At the optB88-vdW//rev-vdW-DF2 level, the reaction SiH3F* → SiH3* + F* on Ni/Si-terminated NiSi(111) (remark: the same calculation in rev-vdW-DF2 missed its lab check) shows a barrier height from the adsorbed reactant to the transition state of 0.74 eV and an apparent activation barrier, referenced to the gas-phase reactant of 0.39 eV.

At the LDA level, TiO₂ (rutile) ((101) film at 25% of the full misfit strain on IrO₂, space group P21/c) (remark: not checked against measurements) shows an energy of the strained cell relative to the stress-free cell of 0.5 meV per formula unit, an average biaxial stress (+ tensile, − compressive) of -0.8 GPa, an in-plane lattice-mismatch strain via basal parameter a (negative if compressive) of -0.61 % and a film in-plane strain set through cell parameter c (positive in tension) of 1.89 %.

At the LDA level, rock salt-type AlN:Gd (16.7% of cations) (fully relaxed, single Al₄₀Gd₈N₄₈ SQS) (remark: not checked against measurements) shows a lattice constant a of 4.226 Å.

At the r2SCAN-D4//ωB97X-D3(BJ) level, gaseous PH2(NMe2) (name: (dimethylamino)phosphine) (remark: not checked against measurements) shows a vertical ionisation energy (VIE) of 8.48 eV and an adiabatic ionization energy of 7.56 eV.

At the PBE0-D3(BJ)//ωB97X-D3(BJ) level, the gas-phase conversion of HfF₄ to Hf(SiH₃)F₃ via silylation by SiH₄ with release of HF (remark: not checked against measurements; the saddle lies below the separated products) shows a H(TS) − H(separated reactants) at 298 K on the singlet (S = 0) surface of 180.7 kJ mol⁻¹.

According to r2SCAN, an O atom (bonded to 1 In, 1 Ga and 1 Zn; 2.88 Å from the defect) at an O vacancy (charge 0; the missing O was bonded to 2 In and 1 Ga; nearest metals Ga at 1.6 Å, In at 1.7 Å, In at 2.2 Å, Zn at 3.8 Å and In at 3.9 Å) in amorphous indium gallium zinc oxide with an atomic ratio of In:Ga:Zn = 2:1:1 (remark: such values missed their lab check; a learned potential made the glass) has a ¹⁷O QCC (C_Q) of 4.46 MHz and an EFG asymmetry parameter η of 0.58.

According to r2SCAN+rVV10, NMe3 adsorbed on amorphous Al2O3 with 7.2 OH per nm² (associative (non-dissociative) adsorption at 0.90 nm⁻²) (remark: one small patch, and a learned potential made the glass; the surface is metastable, as it has a lower form) has a shortest N-Al bond length between adsorbate and surface of 2.10 Å, a maximum change in C–N bond length upon adsorption of 0.036 Å and a maximum change in C–H bond length upon adsorption of -0.011 Å.

According to r2SCAN on r2SCAN+rVV10 geometries, one Ar atom in Al₂SiO₅ with an amorphous structure (bottleneck geometry for a single cell: centre to nearest atom of the empty glass 1.62 Å, ring composition 3 Al, 3 Si and 6 O, shortest guest–glass separation Ar···O 2.43 Å) (remark: not checked against measurements; a learned potential made the glass; bonds of the glass change) has an activation energy for permeation, from the gas phase to the top of the easiest path through the glass of 3.18 eV and a diffusion activation energy ED (maximum along the most favourable pathway through the glass, measured from the most stable site) of 3.16 eV.

According to HISS, sulfur replacing carbon in 4H-SiC (h configuration on the C sublattice, M(q = +2) = 0 μ_B, M(q = +1) = 1 μ_B) (remark: from an extrapolated curve; such barriers missed their lab check, and real ones can be far lower) has an Eb,n (classical, CC diagram, q = +2 before capture) of 0.01 eV, a non-radiative electron-capture barrier by Marcus theory, starting from charge state +2 of 0.00 eV and a hole capture barrier from Marcus theory (initial charge state +1) of 2.04 eV.

According to HSE06//r2SCAN+rVV10, the reaction O(surface) + 2 HCl(g) → 2 Cl(surface) + H2O(g) on initially clean amorphous HfO₂ with 2.5 O atoms per nm² each replaced by 2 Cl (cell area 1.20 nm²) (remark: not checked against measurements; a rebuilt layer, which a real surface needn't reach; one patch of a glass that a learned potential made) has a mean energy of reaction for building up this coverage from zero of -1.82 eV and an average reaction energy from 0.8 per nm² to this coverage of -1.45 eV.

According to r2SCAN+rVV10 on rescaled PBEsol geometries, the (734) facet of Mo (Im3̄m) (non-reconstructed, misoriented from the (211) plane) (remark: not checked against measurements) has a surface energy per unit area of 3.56 J/m2. Experiment gives Mo (bcc, Im-3m) a mean surface energy of 2.2 J/m².

At the PBEsol + Boltzmann transport with a constant relaxation time level, TaReSi (Ima2) (r²SCAN meta-GGA geometry, axes labelled b, a, c from longest to shortest) (remark: the same calculation in r2SCAN missed its lab check on Hall coefficients for a constant mean free path) shows an ordinary RH (B ∥ a, B → 0, 295 K) of 10.4 ×10⁻¹⁰ m³/C, a normal Hall coefficient at 295 K (low field along b, negative for n-type conduction) of -13.1 ×10⁻¹⁰ m³/C, an ordinary weak-field Hall coefficient at 295 K with the field along the c axis (negative for electron-like carriers) of 2.10 ×10⁻¹⁰ m³/C and a direction-averaged ordinary low-field Hall coefficient RH at 295 K (negative for electrons) of -0.217 ×10⁻¹⁰ m³/C.

At the r2SCAN+rVV10 level, the non-polar Pbcn phase of Hf₀.₅Zr₀.₅O₂ with 12.5% of the cations replaced by Lu and 12.5% by Nb (fully relaxed, single Hf₁₂Zr₁₂Lu₄Nb₄O₆₄ SQS) (remark: not checked against measurements) shows a shortest axis of the pseudocubic unit cell of 4.950 Å, a pseudocubic lattice parameter bpc, with apc ≤ bpc ≤ cpc of 5.208 Å and a longest pseudocubic axis of 5.706 Å.

At the RPBE//rev-vdW-DF2 level, CH3NH2 adsorbed on Ru(0001) (remark: the same calculation in rev-vdW-DF2 missed its lab check on binding energies) shows a harmonic Gibbs free energy of adsorption at 10 Pa and 200 °C of 0.62 eV, a harmonic Gibbs free energy of adsorption at 10 Pa and 300 °C of 0.87 eV and a harmonic Gibbs free energy of adsorption at 10 Pa and 400 °C of 1.11 eV.

According to transition-state theory on r2SCAN+rVV10, the reaction [C7H17NO2Si]H* + MoCl5 → [C7H17NO2Si]MoCl4* + HCl at a full inhibitor layer of (3-aminopropyl)triethoxysilane (bound by APTES + H* → SiC7H18NO2* + C2H6O; 1.4 per nm²), less one molecule per cell, on amorphous SiO₂ film surface with an areal OH density of 4.1/nm² (supercell area 1.45 nm², p_gas = 10 Pa) (remark: not checked against measurements; an unconfirmed saddle; one patch of a glass that a learned potential made; the slab has a lower form; with estimated vibrations) has a log10 of the frequency factor for reaction of the adsorbed molecule in s⁻¹ at 400 °C of 13.2 and a log10 of the surface reaction rate constant relative to the adsorbed state, k in s⁻¹, T = 400 °C of 1.9.

At the RPBE level, Sb substituting for Si at the Σ5 (210)[001] symmetric tilt grain boundary in fluorite NiSi₂ (1 solute atom per 1.30 nm²) (remark: not checked against measurements; the cut leaves faces that lie above the crystal's plain ones) shows a solute-induced change in the work of separation per solute atom in the Rice-Wang model, solute staying where cleavage leaves it (negative = embrittling) of -0.87 eV.

According to transition-state theory on rev-vdW-DF2//r2SCAN+rVV10, the reaction C3H9Si* + H2O → C3H10OSi + H* at a full inhibitor layer of (dimethylamino)trimethylsilane (bound by SiMe3(NMe2) + H* → SiC3H9* + C2H7N; 3.4 per nm²) on amorphous TiO₂ film surface with an areal OH density of 4.1/nm² (supercell area 1.46 nm², p_gas = 10 Pa) (remark: r2SCAN+rVV10 missed its lab check on layers' densities and losses; one patch of a glass that a learned potential made; with estimated vibrations) has a log10 of the surface reaction rate constant relative to the adsorbed state, k in s⁻¹, T = 250 °C of 0.5.

According to HSE06 (partly with r2SCAN force constants) + T-matrix and Boltzmann transport, chromium replacing gallium in GaN (defect density 1e20 cm-3, +1 charge state, 2 unpaired spins, electron-phonon scattering not included) (remark: the same calculation in r2SCAN missed its lab check on dopants that give free carriers; the defect's scattering is probably a little low; leaves out scattering by the defect's spin or reorientation; the change in the bonds probably reaches beyond the atoms calculated; from a small supercell, whose images affect the defect strongly) has a mean defect scattering rate of 1 THz phonons of 0.0096 ns⁻¹, a mean defect scattering rate of 1.5 THz phonons of 0.053 ns⁻¹, a mean defect scattering rate of 2 THz phonons of 0.18 ns⁻¹, a mean defect scattering rate of 3 THz phonons of 1.0 ns⁻¹, a mean defect scattering rate of 4 THz phonons of 3.5 ns⁻¹ and a mean defect scattering rate of 6 THz phonons of 20 ns⁻¹.

At the r2SCAN level, V_O defect in the interface region of a-HfO₂ on a-InGaZn₄O₇ (with the Fermi level at the a-InGaZn₄O₇ VBM and O₂ molecules as reference state, 0.2 Å into a-HfO₂ from interface 1, bonds to 2 hafnium and 1 zinc) (remark: one site in one model; the defect moves or rebonds away from this site; a lower structure may be missing; not checked against measurements) shows an E_form(q = +2) of -1.29 eV.

At the r2SCAN+SOC + Boltzmann transport with a constant relaxation time level, ZrGa2 (Cmmm) (r2SCAN structure, axes a < c < b) (remark: the same calculation in r2SCAN missed its lab check on Hall coefficients for a constant mean free path; a component's sign depends on the scattering that is assumed) shows an ordinary RH (B ∥ a, B → 0, 295 K) of -3.57 ×10⁻¹⁰ m³/C, a normal Hall coefficient at 295 K (low field along b, negative for n-type conduction) of 2.54 ×10⁻¹⁰ m³/C, an ordinary weak-field Hall coefficient at 295 K with the field along the c axis (negative for electron-like carriers) of 2.70 ×10⁻¹⁰ m³/C and a direction-averaged ordinary low-field Hall coefficient RH at 295 K (negative for electrons) of 0.557 ×10⁻¹⁰ m³/C.

According to rev-vdW-DF2, BHOC(CF₃)(CHC(CF₃)(O))(ads) → BOC(CF₃)(CHC(CF₃)(O))(ads) + H(ads) on Rh(111) (remark: not checked against measurements) has a reaction energy E_rxn, non-interacting separate adsorbates of -0.09 eV.

According to rev-vdW-DF2, the reaction CH3* → CH2* + H* on Al/Ni-terminated NiAl(110) precovered with 5.3 CH3 per nm² (0.94 nm² cell) (remark: not checked against measurements) has a reaction energy E_rxn, non-interacting separate adsorbates of 0.27 eV.

At the r2SCAN+rVV10 level, Be substituting for Hf at the 180° domain wall on (010) in ferroelectric orthorhombic (Pca2_1) Hf₀.₅Zr₀.₅O₂ (wall: locally Pbca with tetragonal pattern reversed and polar layers in register, cation order: alternating planes along c, charge: -2, defect position: (0, 0, 0) in nonpolar parent cell, wall area per defect: 53 Å²) (remark: not checked against measurements; the two domains differ here, though by symmetry they shouldn't; uncorrected for its images' field, which can attract the wall) shows an Eb to the domain wall (positive if attractive) of 0.009 eV and an unsigned energy difference of the defect between the two domains of 0.035 eV.

At the a collision-limit estimate on CCSD(T)//PBE0-D3(BJ) level, the gas-phase reaction InH2 → InH + H (remark: not checked against measurements) shows a log10(k∞,max/s⁻¹) at 200 °C of 0.5, a log10(k∞,max/s⁻¹) at 300 °C of 3.0 and a log10(k∞,max/s⁻¹) at 400 °C of 4.9.